compound  space group  functional  unit-cell edge length a [Å]  density ρ [g/cm^3]  ⟨dNN⟩ [Å]  minimum first-shell coordination distance d_min of Sc [Å]  maximum first-shell bond length around scandium [Å]
ordered Sc0.75In0.25N  Pm-3m  r²SCAN  4.554  5.376  2.277  2.277  2.277